Task: estimate the r2SCAN result for SrRh2Si9 [C2/c].
Answer: enthalpy of formation -0.36 eV/atom

Q: What does HSE06 give for monoclinic ordered Sc0.25Ga0.75N [No. 8]?
A: The enthalpy of formation is -0.80 eV/atom.

Q: What does r2SCAN give for CaInIO6 [P-31c]?
A: The enthalpy of formation is -1.55 eV/atom.

Q: What does r²SCANh give for tetragonal Sr20Au7SbO32 [No. 121]?
A: The enthalpy of formation is -2.18 eV/atom.

Q: What does r2SCAN give for orthorhombic Cs12PdIr3F28 [No. 71]?
A: The enthalpy of formation is -2.50 eV/atom.

Task: estimate the r2SCAN result for Cu7Sb [P21/m].
Answer: enthalpy of formation 0.07 eV/atom

Task: estimate the r²SCAN+D4 result for rhombohedral Sb4TeS2 [No. 166].
Answer: enthalpy of formation -0.09 eV/atom

Q: What does r2SCAN give for monoclinic Y4Bi8Ta3WO28 [No. 10]?
A: The enthalpy of formation is -2.40 eV/atom.